the gas-phase dissociation NbCl⁻ → Nb⁻ + Cl | ωB97M-V//ωB97X-D3(BJ) (remark: not checked against measurements; a ground state's spin is unsure; an atom's spin-orbit lowering may be too small) | ΔE of dissociation at 0 K 4.85 eV
gas-phase fragmentation of the NbOF₂⁻ anion to O⁻ and neutral NbF₂ | ωB97M-V//ωB97X-D3(BJ) (remark: not checked against measurements) | ΔE of dissociation at 0 K 7.26 eV
bond cleavage in isolated IrCl(CO)⁻ giving IrCl⁻ + CO | ωB97M-V//ωB97X-D3(BJ) (remark: not checked against measurements; a ground state's spin is unsure) | ΔE of dissociation at 0 K 3.77 eV
the gas-phase dissociation InH2(hmds)⁻ → InH2⁻ + hmds, hmds: bis(trimethylsilyl)amido | ωB97M-V//ωB97X-D3(BJ) (remark: not checked against measurements) | ΔE of dissociation at 0 K 3.03 eV
gas-phase fragmentation of the GaBr₃⁻ anion to Br⁻ and neutral GaBr₂ | ωB97M-V//ωB97X-D3(BJ) (remark: not checked against measurements) | ΔE of dissociation at 0 K 2.20 eV
dissociation of gas-phase MoF⁺ into Mo⁺ and F | ωB97M-V//ωB97X-D3(BJ) (remark: not checked against measurements) | ΔE of dissociation at 0 K 3.91 eV
gas-phase dissociation SeH(OiPr)⁺ → Se(OiPr) + H⁺ | ωB97M-V//ωB97X-D3(BJ) (remark: not checked against measurements; the ion is at best metastable) | ΔE of dissociation at 0 K 7.95 eV
gas-phase dissociation V(iPr)Cl3⁻ → VCl3 + iPr⁻ | ωB97M-V//ωB97X-D3(BJ) (remark: not checked against measurements) | ΔE of dissociation at 0 K 5.21 eV